Experiment gives PbO (Pbcm) a refractive index of 2.61 (massicot, at 589 nm). With HSE06+BSE, we obtain for massicot (PbO) a refractive index n at 589 nm with electron-hole interaction of 2.826.
With G0W0+BSE, we obtain for AlBN2 (R3m) a refractive index n at 589 nm with electron-hole interaction of 2.176.
With HSE06+BSE, we obtain for KYbBr3 (Pm-3m) (+0.75% biaxial strain in the (111) plane) a refractive index n at 589 nm with electron-hole interaction of 1.877.
Calculations on Ba2LaSbO6 (Fm-3m) (on the lattice of Ba2TbSbO6) with HSE06+BSE yield a refractive index n at 589 nm with electron-hole interaction of 2.062.